Computed values

Calculations on Fr2Np2O7 [C2/m] with r2SCAN+U yield a magnetic moment of 0.00 μB per atom.
With r2SCAN+rVV10, we obtain for PaIn₃Y₂Te₆ [C2/m, no. 12] a magnetic moment of 0.00 μB per atom.
With r²SCAN, we obtain for Pt₂MgBa₃O₉ [P6₃/mmc, no. 194] a magnetic moment of 0.13 μB per atom.
With r²SCAN, we obtain for Fe2Pd9Sb [P4/mmm] a magnetic moment of 0.00 μB per atom.
Calculations on Al₃VHf₂ [P6₃/mmc, no. 194] with r²SCAN yield a magnetic moment of 0.34 μB per atom.
With r²SCAN, we obtain for Fe₄B₃ [Pnma, no. 62] a magnetic moment of 1.22 μB per atom.
Calculations on AlIn₂Ca₈ [Immm, no. 71] with r²SCAN yield a magnetic moment of 0.03 μB per atom.
Calculations on RuMg₆Te₂ [P-62m, no. 189] with r²SCAN yield a magnetic moment of 0.02 μB per atom.
Calculations on Pd₂NiCo [P4/mmm, no. 123] with r²SCAN yield a magnetic moment of 0.89 μB per atom.
Calculations on ScZr2As [Cmcm] with r²SCAN yield a magnetic moment of 0.00 μB per atom.
With r2SCAN+rVV10, we obtain for Am(NO₃)(SO₄)·3H₂O [P2₁/m, no. 11] a magnetic moment of 0.32 μB per atom.
With r²SCAN, we obtain for Cu₄LaSr₃O₈ [Pmc2₁, no. 26] a magnetic moment of 0.00 μB per atom.
With r²SCAN, we obtain for Ni₃Nb₃C [Fd-3m, no. 227] a magnetic moment of 0.18 μB per atom.
Calculations on Tl3PaBr7 [Cm] with r2SCAN+rVV10 yield a magnetic moment of 0.09 μB per atom.
With r²SCAN, we obtain for AlCuAg₂O₄ [P2/m, no. 10] a magnetic moment of 0.00 μB per atom.
With r²SCAN, we obtain for Nb3RuPt2 [Pmma] a magnetic moment of 0.00 μB per atom.